- the reaction AlH2(CH3)* → AlH2* + CH3* on Al/Cu-terminated η2-CuAl(001) (axes b < c < a): harmonic transition-state theory on rev-vdW-DF2 (remark: this method missed its lab check on barriers) decadic logarithm of the forward rate coefficient in s⁻¹ at 200 °C 4.1, decadic logarithm of the forward rate coefficient in s⁻¹ at 300 °C 5.5, decadic logarithm of the forward rate coefficient in s⁻¹ at 400 °C 6.5, log10 of the reverse rate constant in s⁻¹ at 300 °C, per site at unit coverages 6.6, base-10 logarithm of the reactive sticking coefficient at 300 °C 0.0
- elementary step Al(CH$_{3}$)$_{3}$(ads) + ZrF$_{4}$(ads) → Al(CH$_{3}$)$_{3}$F(ads) + ZrF$_{3}$(ads) on Al-terminated D0_23 ZrAl$_{3}$(110): harmonic transition-state theory on r²SCAN+rVV10//rev-vdW-DF2 (remark: the same calculation in rev-vdW-DF2 missed its lab check on barriers; the barrier may be too low, as DFT didn't follow the whole path) base-10 logarithm of the per-site forward rate constant in s⁻¹ at 200 °C and unit coverages -3.7, base-10 logarithm of the per-site forward rate constant in s⁻¹ at 300 °C and unit coverages -0.6, base-10 logarithm of the per-site forward rate constant in s⁻¹ at 400 °C and unit coverages 1.5, log10 of the reverse rate constant in s⁻¹ at 300 °C, per site at unit coverages 7.4